Computed values

Compound, Symmetry, System, observed, Theory, Remark, Surface energy [J/m²]
Sc4BiS2, Cmcm, (110) surface, -, DFT (r2SCAN), -, 0.95
stannite CdCu2SiTe4(001) surface, I-42m, another cut of the same face, -, r2SCAN+rVV10, may be polar, 1.00
Sc5Se5Si(001) surface, C2/m, -, -, DFT (r2SCAN), -, 0.72
Ca2ZnIrO6, P21/c, (010) surface, -, DFT (r2SCAN), -, 1.11
S4Se2Zr5(010) surface, C2/m, -, -, DFT (r2SCAN), -, 0.65
BSb3Zr5(0001) surface, P63/mcm, -, -, DFT (r2SCAN), -, 1.39
Al2CTe(110) surface, Pna21, another cut of the same face, -, DFT (r2SCAN), may be polar, 0.94
Mo4Si3V(210) surface, I4/mcm, -, -, DFT (r2SCAN), -, 2.62
Au6Pd(10-10) surface, R-3m, -, -, DFT-PBEsol, -, 1.21
Li2NiSi(0001) surface, P63/mmc, non-spin-polarized, -, DFT (r2SCAN), -, 0.26
Pd5Te7(201) surface, C2/m, -, -, DFT (r2SCAN), -, 0.31
Ge3La5(10-12) surface, P63/mcm, -, -, DFT-PBEsol, -, 0.85
ZrMoO4, I41/amd, (213) surface, -, DFT (r2SCAN), -, 1.23
Na3MoCl6 (sodium hexachloromolybdate(III)), P-31c, (10-11) surface plane, -, r2SCAN+rVV10, -, 0.32
BaMn2O4(100) surface, Pbcm, -, -, r2SCAN+rVV10, -, 0.79
Cl5SrY(100) surface, C2/c, -, -, DFT (r2SCAN), -, 0.24
xenotime-type lutetium phosphate(100) surface, -, -, -, DFT (r2SCAN), -, 0.81
GdHCl2, P21/m, (100) surface, -, r2SCAN+rVV10, -, 0.11
GaNV3(131) surface, Cmcm, -, -, DFT-PBEsol, -, 2.37
PdPrSb2(103) surface, P4/nmm, -, -, DFT (r2SCAN), -, 0.80
keatite (SiO2), P43212, (111) surface, "SiO2 (amorphous, fused silica): mean surface energy = 0.3 J/m² (approximate, solid-vapour)", DFT (r2SCAN), may be polar, 2.05
Sm3GaC, Pnma, (010) surface, -, DFT (r2SCAN), -, 1.12
Hf2AuAl3, R-3m, (02-21) surface, -, DFT (r2SCAN), -, 1.80
Ba6PtTi5O18, P3m1, (01-11) surface, -, DFT (r2SCAN), may be polar, 1.19
Al2SnTe, I-42d, (110) surface, -, DFT (r2SCAN), -, 0.57
AlGaO3(10-14) surface, R32, -, -, r2SCAN+rVV10, -, 1.94
YS2, P21/c, (102) surface, -, DFT (r2SCAN), -, 0.65
AgGaSe2 (AGSe), P-4m2, (001) surface plane, -, r2SCAN+rVV10, -, 0.48
CuIr2O6(21-31) surface, P321, -, -, DFT (r2SCAN), -, 1.58
LaMgIn5, P4/mmm, (100) surface, -, DFT (r2SCAN), -, 0.65
Ga2O6Sr3(001) surface, P21/c, -, -, DFT (r2SCAN), -, 0.64
CuS2Sc(100) surface, Pnma, -, -, DFT (r2SCAN), -, 0.56